formula & system & functional & remark & E_f + Em (lowest formation energy, long-range migration barrier), q = +2 [eV] \\
\hline
V_O defect in amorphous In-Ga-Zn oxide, In/Ga/Zn = 3/2/1 & average over samples, Fermi energy at the conduction band bottom, with respect to ½O2 & r2SCAN & a learned potential made the glass; not checked against measurements & 3.11 \\
missing oxygen atom in amorphous Ga-Zn oxide with an Ga-to-Zn atomic ratio of 1:1 & realization no. 2 of the 162-atom cell, electron chemical potential at the CBM, atomic reference ½O2 & DD-PBE0 & a learned potential made the glass; not checked against measurements; corrected for the glass's own relaxation & 5.67 \\